Computed values

cubic Sr2LaFeO6 (space group Fm-3m, cubic) by DFT (PBEsol) (remark: not the ground state; doubtful: two programs disagree under PBEsol) → C44 -21.48 GPa